First-principles data

With DFT (PBEsol), we obtain for FeRh5 [P4/mmm, tetragonal] (remark: not the ground state; doubtful) an E_MAE (easy axis > 0) of -0.031 meV atom⁻¹ and a MAE per unit volume (positive for easy-axis anisotropy) of -0.377 MJ/m³. With DFT (PBEsol), we obtain for Nd2Ru2Al2C [C2/m] a DOS within ~0.2 eV of EF of 1.692 states/eV per atom, a degree of spin polarisation around EF of 63.77 % and a largest on-site spin moment of 3.126 μB. Calculations on C4H9PO4Se [Pc] (at 2 GPa) with DFT-LDA yield a computed smallest valence-to-conduction band gap at the same k-point of 3.244 eV. Calculations on MoVTa [Imma, orthorhombic] with MACE-MPA-0 (machine-learned potential) yield an atomic volume of 15.8 A^3/atom. With DFT (PBEsol), we obtain for SrZnBiF [P4/nmm] (+0.5% biaxial strain in the (001) plane) an atomic volume of 22.3 A^3/atom. Calculations on ZnCu2Si2 [C2/m, monoclinic] (-2% biaxial strain in the (001) plane) with hybrid DFT (HSE06) yield an atomic volume of 14.5 A^3/atom. Calculations on TaCsCl3 [P6_3/mmc, hexagonal] with AM05 (remark: doubtful: the k-mesh, or the interpolation on it, may be too coarse) yield a DOS within ~0.2 eV of EF of 0.347 states/eV per atom. With RPA@r²SCAN, we obtain for WSeTe [Cm, monoclinic] an E − E(C2/m ordering) of 58.19 meV atom⁻¹.